Simulation summary

compound	case	theory	remark	vertical emission energy if radiative (hole capture at charge -3) [eV]
baddeleyite-type hafnia	Re incorporated on the Hf sublattice (Re(Hf)), spin magnetic moments of 3 and 2 μB in charge states -2 and -3, respectively, metastable in charge state -3	r2SCAN meta-GGA	one charge is never the lowest (negative U); the spin is unsure; one charge would lose its carrier to a band; the host also self-traps holes; such energies were too low in their lab check	3.73